At the RPBE-D3//r2SCAN+rVV10 level, MeOH adsorbed on bare β-Si3N4(10-10) (adsorbed as the whole molecule, 0.76 per square nanometre) (remark: not checked against measurements) shows an adsorption energy, defined as E(adsorbate/surface) − E(surface) − E(free adsorbate) of -1.58 eV.
According to ωB97M-V//ωB97X-D3(BJ), the gas-phase dissociation MnCp(CO)2(CNMe)⁻ → Mn(CO)2(CNMe) + Cp⁻ (CNMe: methyl isocyanide) (remark: not checked against measurements; the double hybrid and the other functionals disagree; the ion is at best metastable; a dipole-bound anion wouldn't show in this basis) has a dissociation energy at 0 K of 2.37 eV.
At the TASK level, Si-site Pt complexed with H in the vicinity of the Si(001)–Si4O5N2 interface (Si side of interface 1, d = 3.4 Å) (remark: one site in one model; shallow levels aren't counted) shows a stable charge state at the Si VBM of 1 e and a stable charge q with the Fermi energy at the bottom of the Si conduction band of -1 e.
At the r2SCAN+rVV10 level, La-substituted polar orthorhombic HfO2 with La on 6.25% of cation sites and 1.56% of the O sites vacant to compensate it (-3% biaxial strain relative to the polar phase's (001) plane, lowest-energy orientation for this phase, one Hf30La2O63 SQS cell) shows an average Bader charge per La atom of 2.13 e, an average Bader charge per Hf atom of 2.72 e and an average Bader charge per O atom of -1.36 e.
At the r2SCAN level, the recoil ejection of O from the surface of initially adsorbate-free Al(110) slab with O added at an areal density of 26.7 nm⁻² (T = 0 K, cell area A = 0.90 nm², outward recoil ⊥ surface, outermost O bound to 2 substrate Al atoms) shows a mean d_O-Al to the surface prior to the kick of 1.69 Å, a Bader partial charge on the recoil oxygen atom before it is kicked of -1.61 e and an average net atomic charge (Bader) per Al atom bonded to it before the recoil is applied of 2.46 e.
According to ωB97M-V/C-PCM//B3LYP-D4, the oxidation of the Si–H bond in the SiGe cluster model Si(GeH3)2(SiH3)–H by H2O2 in aqueous solution (microsolvated by 3 additional waters, etchant at 1 mol L⁻¹, alternative to the lowest-energy path found, oxidation in a single step) (remark: this method missed its lab check) has a ΔG‡(25 °C, largest rise from reactants or any earlier minimum) of 153.8 kJ/mol.
According to r2SCAN+rVV10, the band of the Hf-O stretch of OH bonded to Hf (the highest in wavenumber of 3 such; one mode per cell) at the reacting site before the step Hf-O-H* + AlMe3 → Hf-O-AlMe2* + CH4 (earlier: HfCl4 binds at O-H and loses Cl as HCl, then H2O replaces the grafted group's Cl with OH, releasing HCl (three times)) on Q³ α-cristobalite SiO2(101) surface (4.9 SiOH nm⁻²) (cell covering 1.6 square nanometres) has a mean length of the bonds involved in the stretch of 1.917 Å and a Cartesian harmonic force constant k coupling the two atoms along their bond of 25.1 eV/Å².
According to r2SCAN, P-site Ge at the 30° In-core Shockley partial in InP in F-43m, cubic (Burgers vector 1/6⟨112⟩, line along ⟨110⟩, glide plane (111), core structure: glide set, with its core atoms paired along the line, one defect per 16.7 Å of line) has a dNN(Ge), bulk, q = -1 of 2.56 Å and a Löwdin atomic charge on Ge in the bulk (q = -1) of -0.38 e.
At the r2SCAN+rVV10 level, layered hexagonal AlN (layers constrained to be planar) with 16.7% of all cations replaced by Y, exclusively in alternate basal planes (Al40Y8N48 cell at its equilibrium lattice parameters) shows an average Bader charge per Al atom of 2.50 e, an average Bader charge per Y atom of 1.96 e and an average Bader charge per N atom of -2.41 e.
At the r2SCAN on r2SCAN+rVV10 geometries level, the reaction Si-Si + H2 → Si-H + H-Si of one molecule with one Si-Si bond in a-SiO_x with x = 1.75 (simulation cell: Si40O70) (at one 2.33 Å bond picked for a low transition state and as typical, with the attacked Si bonded to 3 O and 1 Si, and the leaving Si to 2 O and 2 Si at angles of 103°, 113° and 114° to the bond) (remark: barely checked against measurements; the glass is a bond-switching model; other bonds change too; probably about 0.2 eV too low, to judge by coupled cluster on molecules) shows a saddle-point energy (isolated molecule + pristine glass taken as zero) of 2.35 eV and an activation energy relative to the molecule's lowest-energy state next to the bond of 2.36 eV.
At the ωB97M-V//ωB97X-D3(BJ) level, the reactant complex of the gas-phase protolysis CuI + (CH3)3CNH2 → Cu((CH3)3CNH) + HI (spin-zero state) (remark: not checked against measurements) shows a ΔH_298 with respect to the isolated reactants of -165.1 kJ/mol.
According to B3LYP-D4/C-PCM, the second transition state in the aqueous cleavage of the Si-Ge bond of Si(GeH3)(OH)2-GeH3 (a cluster model of SiGe) by HF (1 further explicit water, etchant at 1 mol/L, associative path; at this point: Si-Ge breaks and H transfer) has a length of the Si–Ge bond to the leaving group of 3.324 Å and an abs(ν_imag) of 67 1/cm.